Calculated properties

1. monoclinic Cs2WO2S2 (C2/c): HSE06 atomic volume 30.8 Å³/atom
2. triclinic ZnCdAl2Cl8 (P1): HSE06+D3(BJ) CBM effective mass 0.70 m_e
3. Sc2MoAl5 (I4mm), on the lattice of Sc2MoGa5: r2SCAN average nearest-neighbor distance ⟨d_NN⟩ 2.677 Å, average distance from the Al site to its first coordination shell 2.815 Å
4. monoclinic Ag2NaInBr4 (P2/m): HSE06 Ag-site bond length averaged over the 6 nearest neighbours 2.951 Å
5. orthorhombic NbRh2 (Cmmm): PBEsol elastic Debye temperature θ_D 440.8 K
6. orthorhombic Cs2Y2MgCdSe6 (Amm2): PBEsol bulk modulus B 24 GPa
7. orthorhombic In3Ga2AlP6 (C222): PBEsol m_h* (harmonic average over directions) 0.194 m_e, G_Hill 39.50 GPa, polycrystalline Young's modulus (Hill) 100.9 GPa, Hill-averaged Poisson ratio 0.277, Vickers hardness H_V from an empirical formula 5.964 GPa
8. tetragonal Bi2O2Te (I4/mmm), +3% uniaxial strain parallel to [001]: r2SCAN mean strain normal to the load axis -0.601 %
9. hexagonal MoIr3 (P6_3/mmc), (0001) in-plane biaxial strain of +1.5%: PBEsol (remark: without LO-TO splitting) top zone-centre optical mode 225 cm⁻¹
10. orthorhombic CaMgSn2O6 (Imm2): rigid-ion Morse (force field) bulk modulus B 172 GPa
11. rhombohedral BeZn4S2Se3 (R3m): r2SCAN+rVV10 CBM effective mass 0.17 m_e
12. MgSn3O4 (Pmm2): HSE06 calculated band-gap energy 0.86 eV